Simulation summary

* Ba3La6CoRu2 [P-31m]: r2SCAN meta-GGA density 5.444 g/cm³, mean distance to the nearest neighbour 3.163 Å, lattice constant a 7.306 Å, lattice constant c 9.941 Å, mean distance from the Ru site to its 6 nearest neighbours 2.839 Å
* CsHg2TlTe4 [I222]: GGA-PBEsol mean electron effective mass 0.28 m_e
* Sn3Br4I2 [P-3m1], +1% biaxial strain in the (0001) plane: r²SCAN+rVV10 energy relative to the unstrained cell 0.599 meV/atom, mean in-plane stress, positive in tension 0.276 GPa
* BaTa3O8 [C2/m]: BEEF-vdW volume 18 Å³/atom